Computed values

Cr2Nb4C3 (P-3m1)
functional: DFT (PBE)
formation enthalpy: -0.32 eV per atom

monoclinic CsInSe₃ (No. 14)
functional: HSE06@PBE
computed band gap E_g: 2.31 eV

orthorhombic W₅Ir (No. 65), P = 7.5 GPa
functional: DFT (PBEsol)
lattice parameter a: 3.234 Å
unit-cell edge length c: 4.360 Å
ρ: 20.22 g/cm³
mean nearest-neighbour distance: 2.659 Å
⟨d_NN⟩ (Ir site, 14-fold coordination): 2.881 Å

monoclinic SnHfSiO₆ (No. 3), uniaxial [010] strain of +2%
functional: DFT (PBEsol)
computed lowest direct bandgap: 3.437 eV

trigonal WMoAl₁₀ (No. 149)
functional: DFT-LDA
density of states N(E) averaged over approximately E_F ± 0.4 eV: 0.195 states/eV per atom

monoclinic Sn₃Si₂ (No. 8), under biaxial strain of -3% in the (001) plane
functional: r2SCAN meta-GGA
remark: doubtful: the gap is so narrow that the bands may be crossed or inverted
computed lowest direct bandgap: 0.560 eV

trigonal WNbS₃Se (No. 156)
functional: DFT (PBE)
density of states N(E) averaged over approximately E_F ± 0.2 eV: 0.449 states/eV per atom

HfPdSiP (P4/nmm)
functional: PET-OMAD-S (machine-learned potential)
formation enthalpy: -0.78 eV per atom